SrBON (P21/c); r2SCAN; root-mean-square displacement of Sr along one axis at 298 K: 0.086 Å; root-mean-square displacement of B along one axis at 298 K: 0.078 Å; root-mean-square displacement of O along one axis at 298 K: 0.094 Å; root-mean-square displacement of N along one axis at 298 K: 0.086 Å
CuPt-ordered GaAlAs2 (R3m); r2SCAN; root-mean-square displacement of Ga along one axis at 298 K: 0.091 Å; root-mean-square displacement of Al along one axis at 298 K: 0.090 Å; root-mean-square displacement of As along one axis at 298 K: 0.084 Å
α-V$_{2}$C; r2SCAN; root-mean-square displacement of V along one axis at 298 K: 0.057 Å; root-mean-square displacement of C along one axis at 298 K: 0.061 Å
YbCu$_{4}$Ag (F$\bar{4}$3m); r2SCAN; root-mean-square displacement of Yb along one axis at 298 K: 0.082 Å; root-mean-square displacement of Cu along one axis at 298 K: 0.086 Å; root-mean-square displacement of Ag along one axis at 298 K: 0.098 Å
CrVO4-type InPO4 (Cmcm); r2SCAN; root-mean-square displacement of In along one axis at 298 K: 0.074 Å; root-mean-square displacement of P along one axis at 298 K: 0.066 Å; root-mean-square displacement of O along one axis at 298 K: 0.086 Å
Sr$_{3}$Ga$_{2}$N$_{4}$ (Pnna); r2SCAN; root-mean-square displacement of Sr along one axis at 298 K: 0.093 Å; root-mean-square displacement of Ga along one axis at 298 K: 0.073 Å; root-mean-square displacement of N along one axis at 298 K: 0.091 Å
Sn(PO$_{4}$)F (Pnma); r2SCAN; root-mean-square displacement of Sn along one axis at 298 K: 0.070 Å; root-mean-square displacement of P along one axis at 298 K: 0.073 Å; root-mean-square displacement of O along one axis at 298 K: 0.109 Å; root-mean-square displacement of F along one axis at 298 K: 0.107 Å
RbLi6(BO3)2F (Pnma); r2SCAN; root-mean-square displacement of Rb along one axis at 298 K: 0.146 Å; root-mean-square displacement of Li along one axis at 298 K: 0.113 Å; root-mean-square displacement of B along one axis at 298 K: 0.084 Å; root-mean-square displacement of O along one axis at 298 K: 0.101 Å; root-mean-square displacement of F along one axis at 298 K: 0.144 Å
YInSeS (R3m); r²SCAN+rVV10; root-mean-square displacement of Y along one axis at 298 K: 0.110 Å; root-mean-square displacement of In along one axis at 298 K: 0.186 Å; root-mean-square displacement of Se along one axis at 298 K: 0.112 Å; root-mean-square displacement of S along one axis at 298 K: 0.111 Å
Mo$_{3}$Zn$_{2}$N (P4$_{1}$32); r2SCAN; root-mean-square displacement of Mo along one axis at 298 K: 0.065 Å; root-mean-square displacement of Zn along one axis at 298 K: 0.070 Å; root-mean-square displacement of N along one axis at 298 K: 0.072 Å
Co3DyB2 (P6/mmm, hexagonal); r2SCAN; root-mean-square displacement of Dy along one axis at 298 K: 0.065 Å; root-mean-square displacement of Co along one axis at 298 K: 0.058 Å; root-mean-square displacement of B along one axis at 298 K: 0.070 Å
mullite-type Bi$_{2}$Ga$_{2}$Al$_{2}$O$_{9}$; r2SCAN; root-mean-square displacement of Bi along one axis at 298 K: 0.074 Å; root-mean-square displacement of Ga along one axis at 298 K: 0.066 Å; root-mean-square displacement of Al along one axis at 298 K: 0.065 Å; root-mean-square displacement of O along one axis at 298 K: 0.083 Å
sarcopside-type Ni3(PO4)2 (P21/c); r²SCAN+U; root-mean-square displacement of Ni along one axis at 298 K: 0.070 Å; root-mean-square displacement of P along one axis at 298 K: 0.062 Å; root-mean-square displacement of O along one axis at 298 K: 0.078 Å
greenockite (CdS); r²SCAN+rVV10; root-mean-square displacement of Cd along one axis at 298 K: 0.137 Å; root-mean-square displacement of S along one axis at 298 K: 0.122 Å
Nb$_{3}$Te (Pm$\bar{3}$n); r2SCAN; root-mean-square displacement of Nb along one axis at 298 K: 0.060 Å; root-mean-square displacement of Te along one axis at 298 K: 0.063 Å
La$_{2}$MoO$_{6}$ (I4$_{1}$/acd); r2SCAN; root-mean-square displacement of La along one axis at 298 K: 0.070 Å; root-mean-square displacement of Mo along one axis at 298 K: 0.088 Å; root-mean-square displacement of O along one axis at 298 K: 0.101 Å
CuCoPdO4 (Imma); r²SCAN+U; root-mean-square displacement of Cu along one axis at 298 K: 0.085 Å; root-mean-square displacement of Co along one axis at 298 K: 0.054 Å; root-mean-square displacement of Pd along one axis at 298 K: 0.053 Å; root-mean-square displacement of O along one axis at 298 K: 0.067 Å
Sr$_{2}$MgMoO$_{6}$ double perovskite (P2$_{1}$/c); r2SCAN; root-mean-square displacement of Sr along one axis at 298 K: 0.089 Å; root-mean-square displacement of Mg along one axis at 298 K: 0.068 Å; root-mean-square displacement of Mo along one axis at 298 K: 0.059 Å; root-mean-square displacement of O along one axis at 298 K: 0.095 Å
orthorhombic As$_{2}$O$_{5}$; r2SCAN; root-mean-square displacement of As along one axis at 298 K: 0.061 Å; root-mean-square displacement of O along one axis at 298 K: 0.089 Å
MnSnTeO$_{6}$ (P$\bar{3}$1c); r²SCAN+U; root-mean-square displacement of Mn along one axis at 298 K: 0.084 Å; root-mean-square displacement of Sn along one axis at 298 K: 0.067 Å; root-mean-square displacement of Te along one axis at 298 K: 0.059 Å; root-mean-square displacement of O along one axis at 298 K: 0.079 Å
Ba$_{2}$SrSc$_{2}$O$_{6}$ (I4/mmm); r2SCAN; root-mean-square displacement of Ba along one axis at 298 K: 0.084 Å; root-mean-square displacement of Sr along one axis at 298 K: 0.075 Å; root-mean-square displacement of Sc along one axis at 298 K: 0.067 Å; root-mean-square displacement of O along one axis at 298 K: 0.098 Å
Na5Sn2 (R-3m); r2SCAN; root-mean-square displacement of Na along one axis at 298 K: 0.211 Å; root-mean-square displacement of Sn along one axis at 298 K: 0.150 Å
Er$_{2}$(C$_{2}$O$_{4}$)(HPO$_{3}$)$_{2}$·4H$_{2}$O (P$\bar{1}$); r2SCAN; root-mean-square displacement of Er along one axis at 298 K: 0.079 Å; root-mean-square displacement of H along one axis at 298 K: 0.191 Å; root-mean-square displacement of C along one axis at 298 K: 0.102 Å; root-mean-square displacement of P along one axis at 298 K: 0.086 Å; root-mean-square displacement of O along one axis at 298 K: 0.131 Å
Tl$_{2}$PbHfS$_{4}$ (C2/c); r²SCAN+rVV10; root-mean-square displacement of Tl along one axis at 298 K: 0.152 Å; root-mean-square displacement of Pb along one axis at 298 K: 0.124 Å; root-mean-square displacement of Hf along one axis at 298 K: 0.096 Å; root-mean-square displacement of S along one axis at 298 K: 0.107 Å